Simulation summary

Compound & Case & Functional & Remark & Length of the shortest aluminum–nitrogen bond [angstrom] & Longest Al-N bond distance [angstrom] & Al–O bond length to the adsorbate [angstrom] \\
\hline
bare AlN(10-10) & surface Al atom (bonded to 3 N, and to O of the adsorbate; 0.1 Å above the adsorbate-free surface's top heavy atom) beside intact adsorbed acetylacetone (enol), coverage 1.08 per nm² & r2SCAN+rVV10 & at best metastable, as a reacted form is lower & 1.86 & 1.98 & 1.76 \\